DFT results

## tetragonal (P42/nmc) HfO₂:Gd with Gd at a cation-site fraction of 6.25% and compensating V_O at an O-site fraction of 1.56%, in-plane cell vectors of the polar phase's (001) plane scaled by +2% biaxial strain, own orientation of lowest energy, one special quasi-random Hf₃₀Gd₂O₆₃ cell
HSE06 on r2SCAN+rVV10 geometries results
remark: not checked against measurements; the tetragonal cell is distorted, and is tetragonal only on average; 4f levels left out
calculated energy gap (counting any defect levels): 6.04 eV

## (Mg, V) co-doped layered hexagonal AlN with 33.3% Mg and 16.7% V on the cation sites, layers held flat, zero pressure, one Al₂₄Mg₁₆V₈N₄₈ SQS
HSE06 on r2SCAN+rVV10 geometries results
remark: this method missed its lab check
calculated energy gap (counting any defect levels): 1.41 eV